LC-ωPBE-D3(BJ)/SMD//B3LYP-D4 predicts that H2O attack on the Si-P bond of SiF₃-PH₂ (P-doped Si cluster model) in aqueous solution, leading to its cleavage (associative mechanism, in pure water, 3 extra water molecules treated explicitly) (remark: this method missed its lab check; no saddle was found, so a constrained structure stands in for it) has a Gibbs free energy of the first transition state (Si-O bond formation) relative to the separated reactants at 25 °C of 26.6 kJ/mol and a Gibbs energy change from the isolated reactants to the fourth transition state (silicon–oxygen bond formation) at 25 °C of 0.9 kJ/mol.
ωB97M-V/SMD//B3LYP-D4 predicts that HF-mediated Ge–O cleavage of GeF₃-OSiH₃ in water (cluster model for the oxide of SiGe) (3 extra explicit H2O, [etchant] = 1 M, associative pathway) (remark: this method missed its lab check; no saddle was found, so a constrained structure stands in for it) has a relative Gibbs free energy of TS1 (Ge-F bond forming and 2 H transfers, 25 °C, separated reactants set to zero) of 30.1 kJ/mol.